DFT results

Within r²SCAN+DMFT at 600 K with no U on the anions, paramagnetic, at long wavelengths, tetragonal Ca2MnO4 (dicalcium manganate) in #139 is found to have a long-wave refractive index by DMFT of 2.36.

Within HSE06, with r²SCAN's spin-orbit correction, monoclinic Ba2Pd(AsO4)2 in #12 is found to have a theoretical band gap in the photodiode of 3.65 eV.

Within r²SCAN, tetragonal Sc3S4 in #139 is found to have a share of the positive part of the expansion at 300 K that modes with a negative Grüneisen parameter cancel, by r2SCAN of 0.00 % and a mean linear thermal expansion at 300 K in the full quasi-harmonic approximation by r2SCAN of 11.5 10⁻⁶/K.

monoclinic Er4CdS7 in #8 was studied in r²SCAN+rVV10, where its volume equals 22 Å³/atom.

La4IrSe3 in Cmmm was studied in r²SCAN+rVV10, where its width of the hyperbolic range of photon energy equals 0.00 eV, its chroma C* equals 14, its lightness L* equals 56, its redness a* equals 2, its yellowness b* equals -14 and its least plasma energy over polarisations equals 2.10 eV.

tetragonal MgCd4Te5 in #119 was studied in HSE06, where its energy of formation equals -0.7 eV/atom.

cubic La3Sb5O12 in #217 was studied in r²SCAN, where its bulk modulus equals 58 GPa.

triclinic Li7W5O16 in #1 was studied in r²SCAN+U+rVV10, where its shear modulus equals 57 GPa and its Young's modulus equals 143 GPa.